Simulation summary

r2SCAN run on low quartz (O2Si), S(O) center, defect charge of 0 finished: Bader charge on a single O atom at 3.4 Å from the defect centre = -1.62 e, Bader charge on a single Si atom at 3.5 Å from the defect centre = 3.23 e, Bader charge on a single O atom at 3.8 Å from the defect centre = -1.62 e, Bader charge on a single Si atom at 4.4 Å from the defect centre = 3.23 e, Bader charge on a single O atom at 4.9 Å from the defect centre = -1.61 e